DFT results

crystal  space group  case  lab value  theory  remark  result
Au7CoSi2  I4/mmm  -  -  PBEsol  -  largest spin moment on one atom 1.842 μB
hexagonal uranium(V,VI) oxide  -  relaxed from orthorhombic Amm2  -  PBEsol  -  largest spin moment on one atom 0.565 μB; energy relative to the Cmmm structure -2.98 meV/atom
MnFe2Pt2Co5  P4mm  -  -  PBEsol  doubtful  largest spin moment on one atom 2.713 μB
WCoY2O6  R-3  -  -  PBEsol  doubtful  largest spin moment on one atom 1.932 μB; density of states within about 0.2 eV of the Fermi level 0.595 states/eV per atom; spin polarisation near the Fermi level -15.55 %
A15 vanadium-gallium  Pm-3n  -  -  rVV10  doubtful  largest spin moment on one atom 0.098 μB
Li2InNiF8  Cmmm  at 9 GPa  -  TASK  -  largest spin moment on one atom 2.215 μB
manganese(II) hexafluorotitanate  Fm-3m  -  -  PBEsol+SOC  -  largest spin moment on one atom 4.517 μB; largest orbital moment on one atom, in size 0.001 μB
Ir6MnTa  P4/mmm  UUD spin structure  -  PBEsol  -  largest spin moment on one atom 2.886 μB; density of states within about 0.4 eV of the Fermi level 0.784 states/eV per atom; spin polarisation near the Fermi level 10.60 %
VCr3MgSe8  R3m  -  -  r2SCAN  -  largest spin moment on one atom 3.074 μB
Ni2MgO4  I41/a  ferromagnetic configuration  -  rSCAN  -  largest spin moment on one atom 0.850 μB
spinel nickel orthogermanate  -  -  ordered moment = 2.2 μB (spinel, for Ni, neutron diffraction)  HSE06  -  largest spin moment on one atom 1.712 μB; median energy of the optical transitions 11.35 eV
MnTiHfSr3O9  P3m1  -  -  HSE06  -  largest spin moment on one atom 2.901 μB